Computed values

r²SCAN predicts that the molybdenum–vacancy pair moving on the copper sublattice in fcc Cu (path: the lowest for long-range travel) (remark: a rival form or path lies close; the same calculation in PBEsol missed its lab check) has a lowest principal value of the saddle's elastic dipole less the ground state's orientation average (positive if it expands the crystal) of -5.4 eV, a middle principal value of the saddle's elastic dipole less the ground state's orientation average (positive if it expands the crystal) of 1.6 eV and a highest principal value of the saddle's elastic dipole less the ground state's orientation average (positive if it expands the crystal) of 5.0 eV. RPBE//rev-vdW-DF2 predicts that splitting of chemisorbed AlH(CH3)I into adsorbed AlH(CH3) and an iodine adatom on Al-terminated Al3Ta(110) (remark: this method puts whole depositions too far uphill) has a reaction energy (each species adsorbed separately) of 0.20 eV. HSE06 on r²SCAN+rVV10 geometries predicts that anatase TiO2 with 2 Sc for Ti and 1 W for Ti in 16 formula units (lowest arrangement found, stress-free, space group P-4m2) (remark: not checked against measurements; functionals give different space groups) has a calculated band gap of 3.68 eV. r²SCAN predicts that O solute at an asymmetric (9 -5 -4 -3)/(-3 8 -5 -7) boundary (θ = 77°) in HCP Ru (lowest arrangement found, 8.69 solute atoms per nm²) (remark: the solute changed the boundary's structure; a lower structure may exist) has a shortest O-Ru distance of 1.94 Å, a mean Bader charge of the O solute atoms of -0.89 e and a mean Voronoi volume of the O solute atoms of 11.7 Å³. harmonic transition-state theory on rev-vdW-DF2 gives the surface step BH3* + F* → BH2* + HF* on the (110) face of tungsten (remark: this method missed its lab check on barriers) a log10 of the forward rate constant in s⁻¹ (200 °C, per site at unit coverages) of -4.4, a log10 of the forward rate constant in s⁻¹ (300 °C, per site at unit coverages) of -1.4, a log10 of the forward rate constant in s⁻¹ (400 °C, per site at unit coverages) of 0.8 and a log10 of the backward rate constant in s⁻¹ (300 °C, per site at unit coverages) of 8.8. rev-vdW-DF2 predicts that the reaction RhCp(CO)2* → RhCp(CO)* + CO* on Rh(111) precovered with 12.7 H per nm² (1.57 nm² cell) (remark: this method missed its lab check on clean surfaces' barriers) has an activation barrier from the adsorbed reactant of 0.11 eV, an energy of the transition state relative to the gas-phase reactant of -2.47 eV and an energy of the transition state less that on the clean surface, both relative to the gas of 0.65 eV. r²SCAN+rVV10 gives a free-standing (001) slab of tetragonal (P42/nmc) Hf0.5Zr0.5O2 with 6 cation layers (indexed on a 3.6 × 3.6 × 5.2 Å cell, Hf and Zr in alternate planes, with 1 × (3 O replaced by 2 N) on each face per 26 Å² cell) (remark: not checked against measurements; the film left that phase as it relaxed, and what it became depends on the search; the k-mesh can miss a band edge) an ionisation energy (mean of both faces) of 6.97 eV, an electron affinity (mean of both faces) of 3.61 eV and a calculated band gap (counting any surface states) of 3.36 eV. HSE06-D3(BJ)//r²SCAN+rVV10 predicts that the etch step (*Ge)2(*GeBr)GeBr → the surface without it + GeBr2(g) (GeBr2 leaving, with its neighbour's Br; once the site has reacted with 1 Br2) on p(2×2) asymmetric-dimer reconstruction of bare Ge(100) (1.28 nm² cell) (remark: r2SCAN+rVV10 missed its lab check on desorption; for the first to leave a perfect terrace) has a reaction energy (to the separated products) of 4.34 eV. r²SCAN + Boltzmann transport with a constant mean free path predicts that MoSi2-type AlAu2 in I4/mmm, no. 139 (r2SCAN structure) (remark: not checked against measurements; the lattice has imaginary phonons at 295 K in one or more functionals) has a transverse orbital magnetoresistance Δρ/ρ (averaged over three axes, with field times mean free path at 100 T nm) of 0.54 %, a transverse orbital magnetoresistance Δρ/ρ (averaged over three axes, with field times mean free path at 1000 T nm) of 23 %, a longitudinal orbital magnetoresistance Δρ/ρ (averaged over three axes, with field times mean free path at 100 T nm) of 0.33 % and a longitudinal orbital magnetoresistance Δρ/ρ (averaged over three axes, with field times mean free path at 1000 T nm) of 16 %. LAK on r²SCAN geometries gives an O atom (bonded to 1 In and 2 Ga; 1.90 Å from the defect) at an O vacancy holding one H (charge +1; as H on metal; the missing O was bonded to 2 In and 1 Ga; nearest metals Ga at 1.5 Å, In at 2.2 Å, In at 2.7 Å, Ga at 3.5 Å and Ga at 3.6 Å) in amorphous InGaZnO4 cooled from the melt at 270 K/ps (remark: such values missed their lab check; a learned potential made the glass) a quadrupole coupling C_Q of ¹⁷O of 4.98 MHz. rev-vdW-DF2 gives an ordered monolayer of the thiol C11H22S (R-SH → RS* + H*, R = undec-10-enyl, H* on a surface anion) on clean (0001) facet of α-phase Al2O3 (5.11 molecules per nm², 1 per cell) (remark: this kind of calculation missed its lab check; such changes were mostly too negative) a change in work function on coating (the step in the vacuum level, with no band bending) of 0.83 eV. r²SCAN on HSE06 geometries gives Mg on Si's site next to O on N's site in β-Si3N4 in P63/m (charge +1, spin 1, on the N site with 3 Si at a mean 1.74 Å, about C1 symmetry, nucleus: N with 2 Si at 1.73 to 1.74 Å and 1 Mg at 2.01 Å, 3.09 Å from the atom with the most spin) a quadrupole coupling eQVzz/h of ¹⁴N of 2.57 MHz and a net spin on the atom (in its Voronoi cell) of 0.490 electrons. r²SCAN+rVV10 predicts that polar orthorhombic (Pca21) Hf0.5Zr0.5O2 with Ca on 3.12% of the cation sites and compensating vacancies on 1.56% of the O sites ((111) film at 0% biaxial strain, one quasi-random Zr16Hf15CaO63 cell, lowest unconstrained path found for polarization reversal in 32 formula units) (remark: not checked against measurements) has a switching barrier of 44.3 meV per formula unit. RPBE//rev-vdW-DF2 predicts that the reaction H2* → 2 H* on Si-terminated C54-TiSi2(111) precovered with 8.8 Si per nm² (1.36 nm² cell) (remark: DFT didn't follow the whole path; it binds differently on the clean surface) has an energy of the transition state less that on the clean surface, both relative to the gas of 0.61 eV. r²SCAN+rVV10 gives wurtzite Al0.67Sc0.33N doped with 16.7% B on the cation sites ((0001) film at -2% biaxial strain, one quasi-random Al24Sc16B8N48 cell, uniform polarization reversal through the layered hexagonal structure) (remark: this method missed its lab check; real films switch at far lower fields) an intrinsic coercive field from the path's steepest slope (forward) of 33.5 MV/cm and an intrinsic coercive field from the path's steepest slope (backward) of 25.2 MV/cm. HSE06 on r²SCAN geometries gives an O atom (bonded to 3 Ga at 1.86 to 1.89 Å) (the higher in coupling of 2 such) in a-In–Ga–Zn–O with cation ratio In:Ga:Zn = 1:3:2 (defect-free, quenched sample 4) (remark: such values missed their lab check; a learned potential made the glass) a quadrupole coupling C_Q of ¹⁷O of 6.43 MHz. r²SCAN+rVV10//rev-vdW-DF2 predicts that the reaction 7/4 CoSi2(s) + SiH3N(CH3)2(g) → 1/4 Si3N4(s) + 7/4 CoSi(s) + 2 SiC(s) + 9/2 H2(g) (remark: not checked against measurements) has an electronic reaction energy of -1.90 eV, a reaction free energy with each gas at 1 bar (200 °C) of -4.12 eV, a reaction free energy with each gas at 1 bar (300 °C) of -4.44 eV and a reaction free energy with each gas at 1 bar (400 °C) of -4.76 eV. r²SCAN on r²SCAN+rVV10 geometries gives a substrate-free HfO2 film with a thickness of 8 cation layers, cut parallel to the (011) plane of the polar Pca21 crystal (polar axis c, with 1 × (Cl⁻ added on the positive face and H⁺ added on the negative face) per 37 Å² cell) (remark: not checked against measurements; rough, as the bare film leaves this phase) an energy change from the bare film (per pair of charges put on the faces, taking up HCl, negative if favorable) of -1.570 eV. r²SCAN-D4//PBE0-D3(BJ) predicts that gaseous CoCp(CO)(OH2) (remark: a ground state's spin is unsure) has an energy of the broken-symmetry singlet relative to the triplet of 18.8 kJ/mol. RPBE predicts that the vacancy-mediated jump of one Mg solute atom into an adjacent vacant Ir site in Ir in Fm-3m, no. 225 (2.72 Å jump with fractional vector 0, 0.5, 0.5) (remark: not checked against measurements) has an energy barrier of 0.67 eV. B2GP-PLYP-D3(BJ)//ωB97X-D3(BJ) predicts that the gas-phase dissociative ionization e⁻ + chd → C6H7 (SMILES [CH]1C=CC=CC1) + H⁺ + 2 e⁻ (parent molecule: 1,3-cyclohexadiene) (remark: this method's mean absolute error is over its lab check's limit; spin-contaminated) has a thermochemical threshold energy at 0 K of 16.75 eV. LAK on r²SCAN geometries gives an O atom (bonded to 4 Zn; 3.07 Å from the defect) at an O vacancy holding two H (charge 0; as two H on metals; the missing O was bonded to 1 In and 3 Zn; nearest metals Zn at 2.0 Å, Zn at 2.1 Å, In at 2.4 Å, Zn at 2.6 Å and Zn at 2.6 Å) in amorphous In-Zn-O with In:Zn = 1:5 (remark: such values missed their lab check; a learned potential made the glass) a quadrupole coupling C_Q of ¹⁷O of 3.21 MHz. PBE0-D3(BJ)//ωB97X-D3(BJ) gives the gas-phase dissociative ionization e⁻ + SiH3(tBu) → SiH3 + tBu⁺ + 2 e⁻ (remark: not checked against measurements) a thermochemical threshold energy at 0 K of 9.87 eV. rev-vdW-DF2 predicts that the fragmentation of surface-bound Al(CH3)3 into surface-bound Al(CH3)2 and CH3 on NiAl(110) with Al/Ni termination and a pre-existing Ni adlayer of 22.4 atoms nm⁻² (0.94 nm² cell) (remark: the surface itself rearranges) has a Al-C distance in the transition state (breaking bond) of 2.69 Å, a magnitude of the transition state's imaginary frequency (rigid slab) of 52 cm-1, a net Bader charge on the adsorbate in the transition state of 0.58 e and a zero-point correction to the forward barrier of -0.02 eV.